Simulation summary

When substitutional palladium on the nitrogen site (Pd_N) in V2N [P-31m] (lowest-energy inequivalent site, rich limits bounded by the elemental phases or spontaneous vacancy formation, competing compounds not considered) is calculated with optB86b-vdW on r2SCAN geometries (remark: not checked against measurements), the Pd impurity formation energy in the V-rich limit, referenced to bulk Pd is 3.68 eV and the Pd impurity formation energy in the N-rich limit, referenced to bulk Pd is 6.97 eV.
When substitutional vanadium on the hafnium site in HfN [Fm-3m] is calculated with optB86b-vdW on r2SCAN geometries (remark: not checked against measurements), the dissolution energy of V with elemental bulk V and Hf as reference states is 1.65 eV.
When chlorine at an interstitial site (Cl_i) in NbB2 [P6/mmm] (lowest-energy site, Cl coordinated by 1 B, relative to gas-phase Cl2) is calculated with DFT (r2SCAN) (remark: not checked against measurements; the real crystal is probably full of vacancies, unlike this ideal one; the small cell strains the interstitial, raising its energy), the E_sol (no ZPE) is 11.28 eV and the solution energy E_sol including zero-point energy is 11.35 eV.
We ran HSE06 on r2SCAN geometries on an added Nb atom in a-SiCN:H (H content 39 at.%) (+1 charge state, Fermi level at the middle of the gap, averaged over supercells using the most stable site in each) (remark: not checked against measurements; the glass is a bond-switching model) and found that its solution energy (atomic Nb reference) is -3.70 eV.
When N at a vacancy trap on the Mo sublattice of Mo3Si [Pm-3n] (N adjacent to 1 Si and 3 Mo, including the cost of creating the vacancy, NH3 as N source with H2 as by-product, elemental reservoir for the removed Mo) is calculated with DFT (r2SCAN) (remark: not checked against measurements), the E_sol (no ZPE) is 3.84 eV and the solution energy E_sol including zero-point energy is 3.39 eV.
We ran optB86b-vdW on r2SCAN geometries on cadmium on a lattice site (Cd_Al) in Al [Fm-3m] (remark: not checked against measurements) and found that its Cd defect formation energy (reference: elemental bulk Cd) is 0.55 eV.
When substitutional magnesium on the aluminum site (Mg_Al) in Al3Ru2 [I4/mmm] (lowest-energy inequivalent site, rich limits bounded by the elemental phases or spontaneous vacancy formation, competing compounds not considered) is calculated with optB86b-vdW on r2SCAN geometries (remark: not checked against measurements), the Mg impurity formation energy in the Ru-rich limit, referenced to bulk Mg is 0.18 eV and the Mg impurity formation energy in the Al-rich limit, referenced to bulk Mg is 1.30 eV.
We ran PBEsol on r2SCAN geometries on Ag on Al's site in AuAl2 [Fm-3m] (rich limits set by the pure elements or spontaneous vacancies, ignoring other compounds) (remark: not checked against measurements) and found that its Ag impurity formation energy in the Au-rich limit, referenced to bulk Ag is 0.29 eV and its Ag impurity formation energy in the Al-rich limit, referenced to bulk Ag is 0.97 eV.